## Ag2ZnSiSe3S (Cm, No. 8)
strained cells' levels (r2SCAN, without spin-orbit coupling) results
deformation potential Ξ of the conduction band: 5.5 eV